Calculations on an ordered monolayer of the phosphonic acid C12H24F3O3P (R-PO(OH)2 → RPO3H* + ½ H2, R = 12,12,12-trifluorododecyl) on bare Ir(111) substrate (4.49 molecules per nm², 2 per cell) with r2SCAN+rVV10 on rev-vdW-DF2 geometries (remark: not checked against measurements) yield a Φ_bare of 5.64 eV.